DFT results

Within PET-OMAD-S (machine-learned potential), rhombohedral Li<sub>2</sub>TaNbO<sub>6</sub> (R3) is found to have a cell volume per atom of 10.5 Å^3/atom. monoclinic AgInSTe (C2) (ordered, space group C2) was studied in DFT (PBE), where its cell volume per atom equals 29.7 Å^3/atom. orthorhombic YHfFe<sub>2</sub>Co<sub>2</sub> (Imm2) was studied in DFT (PBE), where its cell volume per atom equals 14.8 Å^3/atom. Cs3AuTe (P63/mmc, #194) (P = 4 GPa) was studied in DFT (PBEsol), where its cell volume per atom equals 43.5 Å^3/atom.